DFT results

Crystal & Theory & Remark & Result \\
\hline
P$\bar{3}$m1 MgCl$_2$(0001)/C2/m SrBi$_2$O$_4$(100) & r²SCAN+rVV10 & - & work per unit area to separate the interface into two free surfaces 0.218 J/m²; minimum distance across the interface d$_{min}$ 3.60 Å; interfacial dipole -0.0917 eV \\
film of F$\bar{4}$3m YNiSb(110) on F$\bar{4}$3m InSb(110) & r²SCAN+rVV10 with HSE06 band edges & - & barrier height for holes going from YNiSb to InSb 0.232 eV; barrier height for electrons going from InSb to YNiSb 0.544 eV \\
Fm$\bar{3}$m ZrO$_2$(110)/Pnma GeS(001) & r²SCAN+rVV10 & - & work per unit area to separate the interface into two free surfaces 1.02 J/m²; minimum distance across the interface d$_{min}$ 1.87 Å; interfacial dipole -0.523 eV \\
Al host with Fe solute at T = 400 K & r2SCAN & - & segregation free energy at grain boundaries (ΔF$_{seg}$) -0.332 eV; lowest site segregation energy ΔE$_{seg}$ -0.720 eV; volume increase per atom of solute in solid solution -7.77 Å³ \\
Cmc21 Al4CO4(010) on Pnma LaCrO3(110) & r²SCAN+rVV10 with HSE06 band edges & - & barrier height for holes going from Al$_4$CO$_4$ to LaCrO$_3$ -0.824 eV; barrier height for electrons going from LaCrO$_3$ to Al$_4$CO$_4$ -0.0222 eV \\
P$\bar{4}$m2 AlGaAs$_2$(112) [zincblende (110)]/I23 Bi$_{12}$GeO$_{20}$(110) & r²SCAN+rVV10 & - & work per unit area to separate the interface into two free surfaces 0.766 J/m²; minimum distance across the interface d$_{min}$ 1.74 Å; interfacial dipole 0.811 eV \\
I4/mmm In(101)/P4/nmm Bi$_2$OS$_2$(001) & r²SCAN+rVV10 & - & minimum distance across the interface d$_{min}$ 3.03 Å; interfacial dipole -0.116 eV \\
R$\bar{3}$m Ti$_5$Al$_2$C$_3$(0001)/R$\bar{3}$m CdCN$_2$(01$\bar{1}$2) & r²SCAN+rVV10 & this method failed a lab check: work of separation & work per unit area to separate the interface into two free surfaces 3.39 J/m² \\